- substitutional Pd at a lattice site 2.3 Å below the stepped Ru(10-15) surface: rev-vdW-DF2 height h of Pd above the top atoms of the bare surface -2.33 Å, off-centre displacement of the palladium atom 0.05 Å, Pd–Ru NN distance 2.62 Å, atoms-in-molecules (AIM) charge of palladium -0.22 e, maximum relaxation distance of any host atom 0.06 Å
- IrO3 on Ir(100): detailed balance with unit sticking on RPBE//rev-vdW-DF2 (remark: the same calculation in rev-vdW-DF2 missed its lab check on binding energies; some starts fell apart, so it may be short-lived) log10 of the desorption rate constant in s⁻¹ at 200 °C -6.8, log10 of the desorption rate constant in s⁻¹ at 300 °C -2.4, log10 of the desorption rate constant in s⁻¹ at 400 °C 0.7
- bare hexagonal La2O3(0001), reaction La* + 3 HCl(g) + pyridine(g) → La vacancy holding 3 H + LaCl3(py)(g) (py = pyridine) at a top La atom (originally bonded to 6 O), 1.20 nm² cell: HSE06-D3(BJ)//r²SCAN+rVV10 (remark: not checked against measurements) total reaction energy per atom removed -2.38 eV
- RuSi [Pm-3m], dissolved Cr, rich limits set by the pure elements or spontaneous vacancies, ignoring other compounds: PBEsol on r²SCAN geometries (remark: the same calculation in r2SCAN missed its lab check; may not be converged with the cell's size; this route is in doubt) activation energy for Ru-vacancy-mediated diffusion at equilibrium under Ru-rich conditions, referenced to the most stable site 5.29 eV, equilibrium activation energy for diffusion by the Ru vacancy mechanism, relative to its most stable site (Si-rich limit) 4.37 eV
- conversion of adsorbed Hf(NH)Br3 and adsorbed hydrogen into adsorbed Hf(NH)Br2 and adsorbed HBr on Hf/N-terminated HfN(100): harmonic transition-state theory on r²SCAN+rVV10//rev-vdW-DF2 (remark: the same calculation in rev-vdW-DF2 missed its lab check on barriers; close to its periodic image, so may depend on the cell's size; freeing the products takes more than this barrier; the path's real top is probably higher; probably too high; only an estimate, as no saddle converged; a reactant or product has no intact minimum) log10(kf/s⁻¹) at 200 °C, per site at unit coverages -19.4, log10(kf/s⁻¹) at 300 °C, per site at unit coverages -13.4, log10(kf/s⁻¹) at 400 °C, per site at unit coverages -9.2
- zinc-blende GaP [#216], substitutional Sb on the Ga site (SbGa), charge -1, spin 1/2, about C3v symmetry, nucleus: P with 3 Ga at 2.33 to 2.34 Å, 2.99 Å from the atom with the most spin: r²SCAN on HSE06 geometries (remark: the isotropic part lacks core polarization) isotropic component of the phosphorus-31 hyperfine tensor 592 MHz, axial hyperfine parameter b of phosphorus-31 (with A∥ = a + 2b) 29.0 MHz
- (101)-oriented alpha-cristobalite SiO2 with 4.9 Q3 Si-OH surface sites per nm², band of the antisymmetric Si-O stretch of O bonded to La and two Si (mixed with the Si-O stretch of O bonded to La and Si; one mode per cell) at the reacting site before the step La-O-H* + Hf(NMe2)4 → La-O-Hf(NMe2)3* + HNMe2 (earlier: LaCp3 binds at O-H and loses Cp as CpH, then H2O replaces the grafted group's Cp with OH, releasing CpH (twice)), cell covering 1.6 square nanometres: rev-vdW-DF2 (remark: not checked against measurements; other bonds also changed, which the equation doesn't show) IR band intensity per simulation cell (electric field along the surface normal) 410 km/mol
- bare W(110), reaction NMe2* → MeN=CH2* + H* (ligand's decomposition on a metal; following HNMe2 → NMe2* + H), 1.13 nm² cell: RPBE//r²SCAN+rVV10 reaction barrier 0.55 eV, reverse barrier height Eb,rev 1.27 eV
- RP-phase Sr5Sn4O13, zero stress, Cmc2_1, axes of the ideal Ruddlesden-Popper cell with a ≤ b, single-domain, 0 K, clamped strain: GGA-PBEsol (remark: not checked against measurements) static dielectric constant along a 17.2, static dielectric constant along b 17.2, static permittivity parallel to the c axis 15.0
- amorphous phase of Si4O5N2, reaction Si-N + HCl → Si-Cl + H-N of one molecule with one Si-N bond, cleavage of one 1.75 Å bond selected for a low-lying TS, attacked Si coordinated to 2 O and 2 N, departing N to 3 Si at 115° and 129° relative to the cleaved bond: r²SCAN+rVV10 (remark: this method missed its lab check on reaction energies; a learned potential made the glass; the attacked bond doesn't fully break) ΔG_rxn (25 °C, each gas at 1 bar) 0.37 eV, ΔG_rxn (400 °C, each gas at 1 bar) 0.96 eV, ΔG_rxn (900 °C, each gas at 1 bar) 1.74 eV
- pristine rutile TiO2(110), reaction Ti(SCH3)* + CH3SH(g) → Ti(SCH3)2* + H* (on O) at a top Ti atom (originally bonded to 5 O), simulation cell with a 1.15 nm² cross-section parallel to the surface: r²SCAN+rVV10 (remark: not checked against measurements; a state may be metastable; sensitive to the slab's thickness) reaction energy for uptake of the ligand -0.39 eV
- aminated m-HfO2(001) surface with bridging NH2 and bridging OH coverages of 3.8 and 3.8 nm⁻², respectively, N atom (in F2N; bonded to 2 F, and to N of the surface) of reacted NF3 (split into F2N (on N) and F (on Hf)), surface concentration Γ = 0.95 nm⁻²: r²SCAN ΔSCF on r²SCAN+rVV10 geometries (remark: not checked against measurements; the surface is metastable, as it has a lower form; other products may be lower) initial-state component of the N 1s binding energy shift with respect to N coordinated by 3 F atoms in gaseous NF3 -2.17 eV
- amorphous oxide of In and Ga in the atomic ratio 1:5, In atom (bonded to 4 O and 1 H; to 5 O without the defect; 1.80 Å from the defect) at interstitial H (charge -1; as H on metal; nearest metals Ga at 1.7 Å, In at 1.8 Å, Ga at 2.3 Å, In at 2.8 Å and Ga at 3.6 Å): r²SCAN (remark: such values missed their lab check, which had only other elements; a learned potential made the glass; usually not the lowest form at this charge) ¹¹⁵In NMR quadrupolar coupling parameter C_Q -243 MHz, asymmetry ηQ of the quadrupole coupling tensor 0.43
- CH3C(CH)OH adsorbed on Al/Ru-terminated RuAl(110): rev-vdW-DF2 (remark: this method missed its lab check) formation energy w.r.t. CH4(g) + H2O(g) + H2(g) 2.18 eV
- one molecule of HCl on a suspended single-layer h-BN nanosheet with a V6 pore (one hexagon removed) whose 6 edge atoms are each decorated with one H, activated complex for permeation: r²SCAN+rVV10 pore widening, taken as the average in-plane shift of the nearest atoms away from the guest 0.22 Å
- polar o-phase (Pca21) ZrO2 (001) film with 3 layers of metal ions and vacuum on both sides, polar axis along c, clean surfaces: r²SCAN+rVV10 (remark: not checked against measurements; includes the effect of the field from its faces' net charge; it may have no barrier to the lower form; only metastable) excess stress per surface in the direction of the 5.06 Å cell edge (positive values tensile) 0.72 N/m, half the slab's total excess 2D stress perpendicular to the 5.06 Å lattice vector (tensile positive) -2.77 N/m, magnitude of the excess shear stress per face along the 5.06 Å cell edge 0.01 N/m